rev-vdW-DF2 predicts that interstitial W inside the layer in free-standing monolayer WSe2 (2H) under 2% biaxial compression has a lowest-energy charge state for a mid-gap Fermi level of 0.00 e.
r2SCAN+rVV10 gives (NH)_S in free-standing monolayer 2H-MoS₂ a lowest-energy charge state for a mid-gap Fermi level of 0.00 e.
HSE06 gives Fe_W in free-standing monolayer 2H-WS₂ (remark: a charge is only barely stable) a lowest-energy charge state for a mid-gap Fermi level of 0.00 e, a highest thermodynamically stable charge state of 1 e and a minimum stable charge state of -1 e.